Computed values

InMgZr₂ (P4/mmm), zinc dopant on an indium site (Zn_In), 1 out of 8 / r2SCAN meta-GGA / N(E) within ~0.4 eV of E_F 0.782 states/eV per atom
Hf₂NbO₈Ta (Cmm2) / r2SCAN meta-GGA / N(E) within ~0.4 eV of E_F 0.558 states/eV per atom